Formula, Space group, System, Method, Result
Sb₂AsTe, "R3̄m, No. 166", -, PBEsol + spin-orbit coupling, plasma energy ħω_p 9.0 eV; rms Fermi velocity 1.17 ×10⁶ m/s; logarithmic average phonon frequency ω_log 7.8 meV; coupling-weighted RMS phonon energy 10 meV; EPC constant λ × second moment of the phonon energy ⟨ω²⟩ 110 meV²; phonon energy ħω where cumulative λ(ω) reaches λ/2 9.5 meV
MgCuP, "P4/nmm, No. 129", Mg 2p3/2 photoelectron line, DFT-HSE06, binding energy with respect to the top of the valence band 50.74 eV